r²SCAN gives hexagonal Al₃Ir in P6₃/mmc, No. 194 (Na₃As-type, (0001)[1̄21̄0] shear, other stress components relaxed) a minimum phonon frequency over q-points commensurate with a small supercell at a shear strain of 17.5% (excluding acoustic modes at Γ, imaginary given as negative) of 1.52 THz.

r²SCAN gives W5Si3 in I4/mcm (W5Si3-type structure, in tension along [100], other stresses relaxed) a lowest Γ-point optical phonon frequency at 15% tension (imaginary given as negative) of 1.25 THz.